Calculated properties

When O hop in a-SiO2 with one O vacancy (path O–V–CH2, V on the Si⁴⁺ site, CH2 on the O site, around site 58, θ(Si–O–Si) = 127°, 158°) is calculated with PET-MAD (a learned potential), the migration barrier Em is 0.13 eV.
We ran HSE06 (VASP, on relaxed structures, repeats: 2x1x1, spin orbit: False) on the As jump across Si(II)-O-Si(IV) bridge no. 32 (bond angle 157°) in model A of the SiO2/Si(110) interface and found that its migration barrier Em is 1.35 eV.
When oxygen diffusion along the O–Si⁴⁺–O pathway around site 60 in a-SiO2 model C (∠Si–O–Si = 131°, 129°) is calculated with HSE06 (CP2K, on a learned potential's structure), the migration barrier Em is 2.77 eV.
We ran HSE06 on Sb hopping along Si⁰-Si³⁺-O at a Si(001)/SiO2 interface, model A (entry 1: Si-Si 2.39 Å, Si-O-Si 118°) at -0.5% strain and found that its migration barrier Em is 0.91 eV.
When the Ge atom moving along O-Si⁴⁺-O around site no. 17 (Si-O-Si bridges of 142° and 165°) at the interface between Si(001) and SiO2 in structural model A under a strain of +0.1% is calculated with HSE06 (VASP, on relaxed structures, spin orbit: False), the migration barrier Em is 0.86 eV.
When Si migration along O-Si⁴⁺-O at the Si(001)/SiO2 interface under +0.7% strain (model A, around site 18, Si-O-Si angles 144° and 154°) is calculated with HSE06 (VASP, on relaxed structures), the migration barrier Em is 2.01 eV.
When the S jump along Si(0)-Si(2+)-O in model A of the SiO2/Si(001) interface (entry 52, Si-Si bond length 2.40 Å, Si-O-Si bond angle 148°) at an applied strain of -1.5% is calculated with HSE06, the migration barrier Em is 3.28 eV.
When Na hopping along O-Si⁴⁺-O in amorphous SiO2, model A (around 90: Si-O-Si 141° and 158°) is calculated with HSE06 (VASP, on relaxed structures, hybrid on mesh: True), the migration barrier Em is 0.95 eV.
We ran r2SCAN (VASP, on a learned potential's structure, spin orbit: False) on O hopping along O-Ge(for Si⁴⁺)-O in amorphous SiO2, model E (around 14: Si-O-Si 117° and 120°) at -5.0% strain and found that its migration barrier Em is 0.94 eV.
We ran HSE06 (CP2K, on relaxed structures, arrangements: 3, test path: True) on the silicon atom jump along the Si⁰–Ge–O pathway, where germanium replaces Si³⁺, in model A of the Si(001)–SiO2 interface (entry 1, with Si–Si length 2.39 Å and Si–O–Si bond angle 118°) and found that its migration barrier Em is 1.21 eV.
When the Si⁰–Si²⁺–O migration pathway for carbon at the interface of (001)-oriented silicon with SiO2 (model B, entry 38: Si–Si = 2.33 Å, Si–O–Si = 147°) is calculated with r2SCAN (CP2K, relaxed, arrangements: 3, test path: True), the migration barrier Em is 2.57 eV.
When selenium diffusion via the Si⁰–Si²⁺–O pathway at the SiO2/Si(110) interface (model C, entry 10, d(Si–Si) = 2.40 Å, ∠Si–O–Si = 135°) is calculated with HSE06 (CP2K, on relaxed structures, auxiliary basis: admm-tz2p, force limit: 0.02, mesh basis: TZV2P), the migration barrier Em is 1.73 eV.
When the oxygen jump along the NH-Ge-CH2 linkage in model B of amorphous SiO2 strained by -2.1% (germanium in place of Si⁴⁺, NH and CH2 each in place of oxygen, around site 1, Si-O-Si bond angles of 117° and 130°) is calculated with HSE06 (CP2K, on relaxed structures), the migration barrier Em is 2.76 eV.
We ran HSE06 (VASP, on relaxed structures, arrangements: 3, hybrid on mesh: True) on the silicon jump along the NH-Si⁴⁺-O linkage in model A of the interface between (001) silicon and SiO2 (NH in place of one oxygen atom, around site 28, Si-O-Si bond angles of 148° and 148°) and found that its migration barrier Em is 0.73 eV.
We ran HSE06 (VASP, on relaxed structures, arrangements: 3, test path: True) on the P hop via Si³⁺-O-Si⁴⁺ at the Si(110)–SiO2 interface (model A, crossing site 19, ∠Si-O-Si = 143°, ε = +3.5%) and found that its migration barrier Em is 0.13 eV.
When Ge migration along the CH2–Si⁴⁺–CH2 path (each CH2 replacing O) at the Si(110)/SiO2 interface (model D, around site 6, Si–O–Si angles of 127° and 123°) is calculated with HSE06 (CP2K, on relaxed structures, mesh: 1, spin orbit: False), the migration barrier Em is 0.34 eV.
We ran HSE06 (CP2K, on relaxed structures, basis: DZVP, mesh: 1) on B diffusion in a-SiO2 model G along Si⁴⁺–O–Si⁴⁺ linkage 1 (∠Si–O–Si = 117°) and found that its migration barrier Em is 1.39 eV.
We ran HSE06 on Se diffusion via Ge (replacing Si⁰) → Si²⁺ → O in Si(111)/SiO2 interface model C (entry 45, d(Si–Si) = 2.42 Å, ∠Si–O–Si = 139°) and found that its migration barrier Em is 3.35 eV.